First-principles data

[PBE0-D3(BJ)//ωB97X-D3(BJ)] the gas-phase dissociative electron attachment e⁻ + AlH → Al⁻ + H (remark: not checked against measurements): reaction threshold energy from thermochemistry at 0 K = 2.38 eV
[r²SCAN-D4//ωB97X-D3(BJ)] the gas-phase dissociative ionization e⁻ + GaMe(OtBu) → GaMe⁺ + OtBu + 2 e⁻ (remark: not checked against measurements): reaction threshold energy from thermochemistry at 0 K = 10.19 eV
[ωB97M-V//ωB97X-D3(BJ)] loss of O⁻ from NbOF2 on gas-phase electron attachment to leave neutral NbF2 (remark: not checked against measurements): reaction threshold energy from thermochemistry at 0 K = 5.66 eV
[CCSD(T)//ωB97X-D3(BJ)] gas-phase electron-impact dissociative ionization GeOF + e⁻ → O⁺ + GeF + 2e⁻ (remark: not checked against measurements): reaction threshold energy from thermochemistry at 0 K = 17.54 eV
[r²SCAN-D4//ωB97X-D3(BJ)] reaction SbHF2(g) + e⁻ → SbHF⁺(g) + F⁻(g) + e⁻ (remark: not checked against measurements): reaction threshold energy from thermochemistry at 0 K = 10.15 eV
[PBE0-D3(BJ)//ωB97X-D3(BJ)] gas-phase dissociative electron attachment e⁻ + GeCl2(NEt2) → GeCl2 + NEt2⁻ (remark: not checked against measurements): reaction threshold energy from thermochemistry at 0 K = 0.65 eV
[ωB97M-V//ωB97X-D3(BJ)] the gas-phase dissociative electron attachment e⁻ + (CF3)2C=CH2 → CF3CCH2 + CF3⁻, parent molecule: hexafluoroisobutene (remark: not checked against measurements): reaction threshold energy from thermochemistry at 0 K = 2.78 eV
[B2GP-PLYP-D3(BJ)//ωB97X-D3(BJ)] the gas-phase dissociative electron attachment e⁻ + GeCl(OMe) → Ge(OMe)⁻ + Cl (remark: not checked against measurements): reaction threshold energy from thermochemistry at 0 K = 3.66 eV
[ωB97M-V//ωB97X-D3(BJ)] gas-phase electron-impact dissociative ionization Hf(SiCl3)Cl3 + e⁻ → Cl⁺ + Hf(SiCl3)Cl2 + 2e⁻ (remark: not checked against measurements): reaction threshold energy from thermochemistry at 0 K = 18.43 eV
[PBE0-D3(BJ)//ωB97X-D3(BJ)] gas-phase dissociative electron attachment e⁻ + Cu(hfac) → Cu + hfac⁻, hfac: hexafluoroacetylacetonato (remark: not checked against measurements): reaction threshold energy from thermochemistry at 0 K = -0.38 eV
[PBE0-D3(BJ)//ωB97X-D3(BJ)] gas-phase dissociative electron attachment e⁻ + InCl2(NHtBu) → InCl2⁻ + NHtBu (remark: not checked against measurements): reaction threshold energy from thermochemistry at 0 K = -0.63 eV
[B2GP-PLYP-D3(BJ)//ωB97X-D3(BJ)] gas-phase dissociative electron attachment e⁻ + TiCp(OMe)2 → Ti(OMe)2 + Cp⁻ (remark: not checked against measurements): reaction threshold energy from thermochemistry at 0 K = 2.25 eV
[r²SCAN-D4//ωB97X-D3(BJ)] the gas-phase ion-pair formation e⁻ + Hf(NHMe)(OMe)3 → Hf(OMe)3⁺ + NHMe⁻ + e⁻ (remark: not checked against measurements): reaction threshold energy from thermochemistry at 0 K = 9.65 eV
[PBE0-D3(BJ)//ωB97X-D3(BJ)] gas-phase dissociative electron attachment e⁻ + ZnCl(OtBu) → ZnCl + OtBu⁻ (remark: not checked against measurements): reaction threshold energy from thermochemistry at 0 K = 1.78 eV
[r²SCAN-D4//ωB97X-D3(BJ)] EI fragmentation pathway PdCl + e⁻ → Pd⁺ + Cl + 2e⁻ (gas phase) (remark: not checked against measurements; includes a large, rough spin-orbit shift): reaction threshold energy from thermochemistry at 0 K = 11.55 eV
[PBE0-D3(BJ)//ωB97X-D3(BJ)] gas-phase electron-impact dissociative ionization NbOBr + e⁻ → Br⁺ + NbO + 2e⁻ (remark: not checked against measurements): reaction threshold energy from thermochemistry at 0 K = 15.56 eV